Simulation summary

Compound  Space group  System  Method  Remark  Result
Mn2FeB2  P4/mbm  -  DFT-PBEsol  -  lowest zone-center optical phonon frequency (negative if imaginary) 207.7 cm^-1
SnCuBa(110) surface  C2/m  film 12.4 angstroms in thickness  DFT-PBEsol  -  surface energy γ 0.84 J m⁻²
GaN  -  (110) film, about 8 Å thick, with Sc for the outermost Ga  PBEsol+SOC  -  ionization potential (IP) 3.11 eV
In6YLa  P4/mmm  point defect Al_In (next to 8 In, 2 La and 2 Y), substituted fraction x = 1/24  r2SCAN+D3(BJ)  -  substitutional energy 0.48 eV
Mo3TiSTe7  Pm  point defect Br_Te (site 1 of 7), substituted fraction x = 1/14  r2SCAN+rVV10  -  substitutional energy -0.09 eV
ordered Hf0.6Zr0.4S1.6Te0.4  P-3m1  point defect P_S (site 1 of 4), substituted fraction x = 1/32  r2SCAN+D3(BJ)  -  density of states N(E) averaged over approximately EF ± 0.4 eV 0.147 states/eV per atom
AlFeSi  I4mm  point defect Fe_Al^×, vs. pure elements, 27 atoms/cell  DFT-r2SCAN  -  E_form 0.49 eV
MoBr4  C2/m  point defect Se_Br (site 1 of 3), substituted fraction x = 1/24  PBEsol+DMFT  doubtful: the cells may differ in a second way, such as a distortion that only some of them made, so their differences needn't come from the stated change  maximum long-time d-shell magnetic moment in the paramagnetic phase 0.976 μB; largest unscreened (instantaneous) d-shell local moment 1.937 μB
Cd2GeSe4  I-4  neutral Cd interstitial, 35-atom cell, from the pure elements  SevenNet-0 (machine-learned potential)  -  E_form -0.83 eV
Al2Th2C3(010) surface  Pnnm  film 17.3 angstroms in thickness  DFT-PBEsol  -  surface energy γ 2.19 J m⁻²
Pb8S5Se3  P-1  neutral Se interstitial, 32-atom cell  HISS  -  computed largest gap near EF 1.068 eV; computed energy of the lowest unoccupied state relative to the highest occupied state 1.068 eV
IrRh2Pt  P4/mmm  -  DFT-r2SCAN  -  density of states N(E) averaged over approximately EF ± 0.4 eV 1.159 states/eV per atom
CoO8Cl2  R-3  sheet, 2 layers  mBEEF  -  net spin moment 0.27 μB per atom
CoTiRhSe4  Cm  (010) surface, 7.0 Å film  MACE-MPA-0 (machine-learned potential)  -  surface energy γ 0.53 J m⁻²
ZnSb2  P21/c  (001) surface, 12.9 Å film  DFT-r2SCAN  -  ionization potential (IP) 5.01 eV
ordered Hg0.5Zn0.5Se0.5Te0.5  Pmn21  -  DFT (LDA)  without LO-TO splitting  highest phonon wavenumber at q = 0 (without LO–TO splitting) 216 cm^-1
BiIn2LaSe4  P2/m  -  DFT-PBEsol  -  bulk elastic modulus 39 GPa
Cu5Au6  Immm  point defect Ag_Au (next to 5 Au and 6 Cu), substituted fraction x = 1/18  PET-OMat-S (machine-learned potential)  -  substitutional energy 0.19 eV
ordered In0.2Ga0.8N  Cm  point defect Va_Ga^× (site 1 of 4), supercell size: 30 atoms  DFT-r2SCAN  -  mean outward NN displacement Δr around the defect 0.225 Å; greatest distance moved by any host atom 0.280 Å
MoP2  Cmc21  point defect Lu_Mo, substituted fraction x = 1/12  mBEEF  doubtful: it includes the strain energy of another functional's geometry  substitutional energy 0.61 eV
NiSe  P42/mnm  (101) surface, 9.3 Å film  DFT-HSE06  -  E_vac − EF 5.34 eV
ordered GaP0.5Sb0.5  P1  point defect In_Ga (site 4 of 6), substituted fraction x = 1/12  DFT-HSE06  -  computed largest gap near EF 0.704 eV; computed energy of the lowest unoccupied state relative to the highest occupied state 0.704 eV
Bi2SnMg  I-42d  -  DFT-r2SCAN  doubtful: it includes the strain energy of another functional's geometry  ΔEf -0.06 eV per atom
CuGeO3  -  point defect Cr_Cu in a sheet, substituted fraction x = 1/6  r2SCAN+rVV10  doubtful: differences from other cells or methods may come from unequal k-meshes, smearings or other settings  max. atomic spin moment ms 2.513 μB